Simulation summary

anatase TiO2 (I41/amd), interstitial H next to interstitial H, charge +2 | r2SCAN | avg. Bader charge (2 O sites, 1.6 Å from defect center) -1.33 e | avg. Bader charge (4 O sites, 2.3 Å from defect center) -1.18 e | avg. Bader charge (4 Ti sites, 2.5 Å from defect center) 2.32 e | avg. Bader charge (2 O sites, 3.2 Å from defect center) -1.18 e | avg. Bader charge (2 Ti sites, 3.8 Å from defect center) 2.33 e | avg. Bader charge (2 O sites, 4.2 Å from defect center) -1.15 e
BaIrIn4 (Pmma), r2SCAN-relaxed structure, b < c < a | PBEsol + Boltzmann transport with a constant mean free path (remark: not checked against measurements) | orbital MR (B ⊥ I, Bλ = 100 T nm, three-axis average) 2.1 % | orbital MR (B ⊥ I, Bλ = 1000 T nm, three-axis average) 63 % | orbital Δρ∥/ρ0 averaged over three axes at Bℓ = 100 T·nm 0.54 % | orbital Δρ∥/ρ0 averaged over three axes at Bℓ = 1000 T·nm 11 %
gas-phase dissociation n-Si4H10 → SiH3SiH2SiH2SiH2 + H, parent molecule: tetrasilane | PBE0-D3(BJ)//ωB97X-D3(BJ) (remark: not checked against measurements) | energy required to break the bond at T = 0 K 3.55 eV
rutile germanium oxide (P42/mnm), V_O-N_O pair, charge -1, atom: N with 3 Ge at 1.80 to 1.85 Å, part of the defect | HSE06 ΔSCF on r²SCAN geometries (remark: such values missed their lab check) | N 1s BE shift referenced to the nitrogen-on-oxygen defect with charge -1 0.37 eV
amorphous Al2O3 with 7.2 OH per nm², reaction C5H7O2* + H2 → Hacac + H* at a full inhibitor layer of acetylacetone (enol) (bound by Hacac + OH* → C5H7O2* + H2O; 3.6 per nm²), 1.11 nm² cell, gas at 10 Pa | transition-state theory on r²SCAN+rVV10 (remark: this method missed its lab check on layers' densities and losses; one patch of a glass that a learned potential made; the slab has a lower form) | Arrhenius activation energy of the reaction from the adsorbed state at 250 °C 1.83 eV | log10 A (s⁻¹), reaction from the adsorbed state, 250 °C 11.2 | log10[k(250 °C)/s⁻¹] for the adsorbed precursor state reacting -6.4 | log10 of the rate constant of the reverse reaction in s⁻¹ at 250 °C 12.5 | log10 of the probability of reaction per gas-surface collision at 250 °C -19.6
amorphous oxide with a metal composition of In:Ga:Zn = 3:1:1, O atom (bonded to 3 In and 1 Ga at 1.98 to 2.45 Å), quenched structure 2, no defects | r2SCAN (remark: such values missed their lab check; a learned potential made the glass) | ¹⁷O quadrupole coupling C_Q (eQV_zz/h) -1.49 MHz | asymmetry parameter η of the electric field gradient tensor 0.89
Ba3Pb5 (Cmcm), crystal structure from r2SCAN, cell edges b, a, c in order of increasing length | PBEsol | average Fermi velocity 3.61 ×10⁵ m/s
reaction Ru(cymene)(tmm)* → Ru(CH2C(CH)CH2)(cymene)* + H* on Ru(0001) precovered with 5.0 H per nm², 1.59 nm² cell, cymene: p-cymene, tmm: trimethylenemethane | harmonic transition-state theory on RPBE//rev-vdW-DF2 (remark: the search may have missed a lower arrangement of the layer; may be too fast, as any rise to the separated fragments isn't counted; the reactant is unbound in this method, so this means little) | log10(k1/s⁻¹), forward step, T = 200 °C 13.0 | log10(k1/s⁻¹), forward step, T = 300 °C 13.1 | log10(k1/s⁻¹), forward step, T = 400 °C 13.1
one Ni atom on free-standing single-layer trigonal-prismatic (1H) MoS2 with one top-face S vacancy, at 6% biaxial tensile strain | rev-vdW-DF2 on r²SCAN+rVV10 geometries (remark: not checked against measurements; assumes that the spin changes freely) | out-of-plane diffusion barrier across the sheet from the top side, from the landing site 1.24 eV | permeation barrier through the sheet from the lower side, relative to the adsorption site where the atom lands 0.42 eV
Si (elemental silicon), Cu_i-Al_Si pair, ground-state structure at each charge state q | r2SCAN | Ω_rel at q = 0 9.5 Å3 | rate of change of formation energy with (001) in-plane biaxial tensile strain at charge 0 -73 meV/% | rate of change of the formation energy with uniaxial-stress tensile strain along [110], q = 0, lowest value over orientations -44 meV/% | rate of change of the formation energy with uniaxial-stress tensile strain along [110], q = 0, highest value over orientations -24 meV/%
cleavage of adsorbed TiCl3 into adsorbed TiCl2 and one Cl adatom on the Si-terminated (021) face of TiSi2 in the C49 structure (lattice constants ordered a < c < b) | RPBE//rev-vdW-DF2 (remark: the surface itself rearranges) | barrier height from the adsorbed reactant to the transition state 0.09 eV
HfSiO4 (hafnium orthosilicate) (I41/amd), P_Si, charge 0, spin 1/2, about C2 symmetry, nucleus: O with 1 P at 1.68 Å and 2 Hf at 2.12 to 2.17 Å, 1.68 Å from the atom with the most spin, mean of 2 alike | HSE06 (remark: this charge is never the stable one) | ¹⁷O A-tensor eigenvalue of smallest magnitude -121 MHz | principal component of A(¹⁷O) with the second-largest magnitude -123 MHz | largest-magnitude principal value of the ¹⁷O hyperfine tensor -204 MHz | core contribution to the ¹⁷O Fermi contact term 20.5 MHz
wurtzite AlN (P63mc), interstitial O, charge -1, spin 1/2, about Cs symmetry, nucleus: Al with 1 O at 1.73 Å and 3 N at 1.88 Å, 3.14 Å from the atom with the most spin | DD-PBE0 on HSE06 geometries (remark: this charge is never the stable one; the isotropic part lacks core polarization) | isotropic component of the aluminum-27 hyperfine interaction -8.64 MHz | ²⁷Al anisotropic hyperfine constant b (A∥ = a + 2b) 1.04 MHz
am-InGaZnO4, O atom (bonded to 1 Ga and 3 Zn at 1.82 to 2.16 Å), quenched structure 5, no defects | HSE06 on r²SCAN geometries (remark: such values missed their lab check; a learned potential made the glass) | ¹⁷O quadrupole coupling C_Q (eQV_zz/h) -2.49 MHz
wurtzite GaN (P63mc), Au on Ga's site, net spin 3 μB at charge +1 and 2 μB at charge 0 | r2SCAN | offset ΔQ of the potential energy curve minima for charge states +1 and 0 2.67 amu^½ Å | largest atomic displacement between the +1 and 0 charge states 0.16 Å
interstitial H in a non-crystalline In-Ga-Zn mixed oxide (In:Ga:Zn = 2:1:3 by moles of metal) | DD-PBE0 + transition-state theory with r²SCAN prefactors (remark: a learned potential made the glass; the activation energy is too high, to judge by measurements) | std. dev. over samples of the defect's diffusion activation energy, q = +1, 100–400 °C 0.13 eV